DFT results

DFT-r2SCAN run on V_O defect in the Mo(110)–m-HfO2(010)–Mo(110) sandwich, 6.6 Å from the electrode's outer plane at interface 2, in the monoclinic HfO2, at a site bonded to 4 Hf, 9.4×10¹³ per cm² (remark: one site in one model; only metastable here) finished: charge state of the defect when the electrode sets the Fermi level = 0.00 e, ΔN_Bader of the electrode due to the defect (positive for electrons gained) = 0.02, closest Hf-Hf approach across the vacancy = 3.35 Å